{"compound": "rhombohedral Sc4Rh2CoZn", "space_group": "R-3m", "system": "Ag on the Rh site, substitution level 1/8", "method": "DFT (r2SCAN)", "density of states within about 0.4 eV of the Fermi level [states/eV per atom]": 0.517}
{"compound": "hexagonal Ca2Ni12P7", "space_group": "P-6", "system": "Sr on the Ca site (15-fold site), substitution level 1/4", "method": "hybrid DFT (HSE06)", "density of states within about 0.4 eV of the Fermi level [states/eV per atom]": 0.391}
{"compound": "hexagonal BaSr2Ag6", "space_group": "P6/mmm", "system": "(10-10) face, 21.4-Å-thick slab", "method": "HISS", "theoretical band gap [eV]": 0.00}
{"compound": "tetragonal WPd3Cu2", "space_group": "P4/mmm", "system": "Cr on the W site, substitution level 1/4", "method": "HSE12s", "remark": "doubtful", "net spin moment of the cell [μB]": 2.062}
{"compound": "trigonal BeHg2Te3", "space_group": "P3m1", "system": "Ag on the Hg site (site 2 of 4), with 6.25% silver", "method": "r2SCAN+D3(BJ)-ATM", "remark": "doubtful: the moment doesn't fit the electron count, so bands are partly filled on this k-mesh", "net spin moment of the cell [μB]": 0.555, "largest spin moment on one atom [μB]": 0.056}
{"compound": "rhombohedral ZnAlAsSe", "space_group": "R3m", "system": "Sb on the Se site, substitution level 1/7", "method": "DFT (r2SCAN)", "lattice constant a [Å]": 4.033, "lattice constant c [Å]": 19.71, "mean distance from the doped site to its 4 nearest neighbours [Å]": 2.579, "change in volume per atom [%]": 1.650}
{"compound": "tetragonal Y5PdTe4", "space_group": "I4/m", "method": "DFT-PBEsol", "remark": "without LO-TO splitting", "top optical phonon [cm-1]": 175}
{"compound": "trigonal AgTlGeF6", "space_group": "P312", "system": "O on the F site, with 5.56% oxygen", "method": "DFT (r2SCAN)", "net spin moment of the cell [μB]": 1, "largest spin moment on one atom [μB]": 0.379}
{"compound": "monoclinic Zr2Ta3Si4", "space_group": "P21/c", "system": "(010) face, 6.8-Å-thick slab", "method": "DFT (r2SCAN)", "work function [eV]": 3.62}
{"compound": "cubic Mg4La4Zn3CdIn4", "space_group": "P-43m", "method": "hybrid DFT (HSE06)", "remark": "doubtful: the k-mesh, or the interpolation on it, may be too coarse", "energy of mixing from MgLaZnIn and MgLaCdIn in the F-43m structure [meV/atom]": 0.282}
{"compound": "Ca8MgZn5", "space_group": "Amm2", "method": "GAM", "remark": "doubtful: it includes the strain energy of another functional's geometry", "energy of formation [eV/atom]": 0.01}
{"compound": "rhombohedral Li2HfCl6", "space_group": "R-3", "method": "DFT-PBEsol", "theoretical band gap [eV]": 4.14}
{"compound": "hexagonal LaB2", "space_group": "P6/mmm", "method": "r2SCAN-L", "density of states within about 0.4 eV of the Fermi level [states/eV per atom]": 0.576}
{"compound": "tetragonal Pt2Ni3", "space_group": "I4/mmm", "system": "(110) face, 7.6-Å-thick slab", "method": "hybrid DFT (HSE06)", "remark": "doubtful: it includes the strain energy of another functional's geometry", "surface energy [J/m2]": 1.74}
{"compound": "orthorhombic BaYAgTe3", "space_group": "Cmcm", "system": "As on the Te site (3-fold site), substitution level 1/18", "method": "DFT (r2SCAN)", "theoretical widest gap near the Fermi level [eV]": 1.074, "theoretical gap between filled and empty levels [eV]": 0.000}
{"compound": "Sr2Pd2Bi3", "space_group": "C2/m", "system": "(100) surface, 10.6 Å film", "method": "DFT (r2SCAN)", "work function [eV]": 3.15}
{"compound": "Heusler Zr2TiAl", "system": "(110) face, 4.8-Å-thick slab", "method": "r2SCAN+D3(BJ)-ATM", "surface energy [J/m2]": 1.85}
{"compound": "CdHg2Zn2Se5", "space_group": "Imm2", "system": "(010) surface, 4.2 Å film", "method": "DFT (LDA)", "electron affinity [eV]": 3.92}
{"compound": "Ca8Bi5S", "space_group": "I-4", "system": "neutral Ca vacancy (9-fold site), 28-atom cell, from the pure elements", "method": "DFT-PBEsol", "remark": "doubtful: a reported test of magnetic order or of stability may not show what is said of it", "defect formation energy [eV]": 2.42}
{"compound": "Hf2NbC3", "space_group": "I4/mmm", "method": "hybrid DFT (HSE06)", "theoretical band gap [eV]": 0.00}
{"compound": "Ba2CuZn", "space_group": "P63/mmc", "method": "HISS", "theoretical band gap [eV]": 0.00}
{"compound": "tetragonal VPd", "space_group": "P4/nmm", "system": "(100) face, 9.2-Å-thick slab", "method": "DFT-PBEsol", "work function [eV]": 4.30}
{"compound": "SrRhGa", "space_group": "P4/nmm", "system": "(101) surface, 3.7 Å film", "method": "PET-OMAD-S (machine-learned potential)", "surface energy [J/m2]": 0.88}
{"compound": "YCuIn", "space_group": "P-62m", "system": "(10-10) surface, 19.3 Å film", "method": "DFT-PBEsol", "remark": "doubtful", "density of states within about 0.2 eV of the Fermi level [states/eV per atom]": 0.625}